With HSE06, we obtain for the (N_{O}–N_{O}) defect complex in wurtzite ZnO (charge -1, spin 1/2, about Cs symmetry, nucleus: Zn with 1 N at 1.93 Å and 3 O at 2.00 to 2.02 Å, 1.93 Å from the atom with the most spin) (remark: the isotropic part lacks core polarization) an isotropic ⁶⁷Zn hyperfine coupling a of -16.6 MHz and an axial ⁶⁷Zn hyperfine coupling b (A∥ = a + 2b) of 1.19 MHz.
Calculations on the point defect Fᵢ in InGaZnO₄ (indium gallium zinc oxide) (P2/m) (Ga and Zn ordered in rows, charge +2, spin 3/2, about Cs symmetry, nucleus: Zn with 5 O at 1.95 to 2.24 Å, 4.98 Å from the atom with the most spin, mean of 2 alike) with PBEsol on HSE06 geometries (remark: the isotropic part lacks core polarization) yield an isotropic ⁶⁷Zn hyperfine coupling a of -5.71 MHz and an axial ⁶⁷Zn hyperfine coupling b (A∥ = a + 2b) of 1.13 MHz.